First-principles data

| compound | case | theory | d(H–Cl) at the TS (bond formed) [Å] | d(Hf–O) at the TS (bond formed) [Å] | R(O-H) in the transition-state geometry, bond broken [Å] | R(Hf-Cl) in the transition-state geometry, bond broken [Å] | lower limit of the transition-state imaginary frequency [cm-1] |
|---|---|---|---|---|---|---|---|
| α-cristobalite SiO2(101) with 4.9 single silanols per nm² | reaction O-HfCl2(OH)* + H2O → O-HfCl(OH)2* + HCl (co-reactant's ligand exchange; following O-H* + HfCl4 → O-HfCl3* + HCl and then O-HfCl3* + H2O → O-HfCl2(OH)* + HCl; the grafted Hf is bonded to one O and one OH of the surface), 1.63 nm² cell | r2SCAN+rVV10 | 1.41 | 2.00 | 1.41 | 3.01 | 222 |